orthorhombic IrF4 (iridium tetrafluoride) (Fdd2) by r2SCAN => first-neighbor distance r(Ir–F) 1.86 Å
orthorhombic Ti4GeN2 (Cmcm) by r2SCAN => first-neighbor distance r(Ti–N) 2.06 Å, first-neighbor distance r(Ti–Ge) 2.52 Å
triclinic KHg2RuBr8 (potassium mercury ruthenium bromide) (P-1) by r2SCAN+rVV10 => first-neighbor distance r(Ru–Br) 2.49 Å, first-neighbor distance r(Hg–Br) 2.60 Å, first-neighbor distance r(K–Br) 3.16 Å
orthorhombic Be2PN3 (Cmc2_1) by r2SCAN => first-neighbor distance r(P–N) 1.61 Å, first-neighbor distance r(Be–N) 1.72 Å
hexagonal AlZr3N2 (aluminum zirconium nitride) (P6_3/mmc) by r2SCAN => first-neighbor distance r(Zr–N) 2.28 Å, first-neighbor distance r(Al–Zr) 2.97 Å
AuZrF6 (P-1) by r2SCAN+rVV10 => first-neighbor distance r(Zr–F) 1.97 Å, first-neighbor distance r(Au–F) 2.12 Å
monoclinic TaMo2O8 (tantalum molybdenum oxide) (Cm) by r2SCAN+U => first-neighbor distance r(Mo–O) 1.69 Å, first-neighbor distance r(Ta–O) 1.84 Å
V4CP2 (P-62m) by r2SCAN => first-neighbor distance r(V–C) 2.01 Å, first-neighbor distance r(V–P) 2.36 Å
triclinic CsHg2PuBr8 (cesium mercury plutonium bromide) (P-1) by r2SCAN+rVV10 => first-neighbor distance r(Hg–Br) 2.54 Å, first-neighbor distance r(Pu–Br) 2.85 Å, first-neighbor distance r(Cs–Br) 3.62 Å
rhombohedral Y3ScO6 (yttrium scandium oxide) (R-3) by r2SCAN => first-neighbor distance r(Sc–O) 2.10 Å, first-neighbor distance r(Y–O) 2.22 Å
monoclinic InCrBr6 (indium chromium bromide) (C2) by r2SCAN+U+rVV10 => first-neighbor distance r(Cr–Br) 2.52 Å, first-neighbor distance r(In–Br) 2.67 Å
tetragonal EuCr2As2 (europium chromium arsenide) (I4/mmm) by r2SCAN => first-neighbor distance r(Cr–As) 2.52 Å, first-neighbor distance r(Eu–As) 3.25 Å